First-principles data

compound; system; theory; remark; magnitude of the energy change of the defect from one domain to the other [eV]
vacancy of O at the head-to-tail 90° domain wall on (011) in polar orthorhombic (Pca21) HfO2; a twin that exchanges b and c, by the operation (a,c,b), charge 0, defect at (0.25, 0.75, 0.25) of the non-polar parent's cell, O site 3-fold in one domain and 4-fold in the other, one defect per 74 Å² of wall; r2SCAN on r2SCAN+rVV10 geometries; not checked against measurements; 0.279
substitutional La on the Al site at the 180° domain wall lying in the (10-10) plane of wurtzite AlN; IDB* zigzag inversion boundary, net charge 0 on the defect, defect density on the wall 1 per 185 Å²; PBEsol on r2SCAN+rVV10 geometries; not checked against measurements; 0.000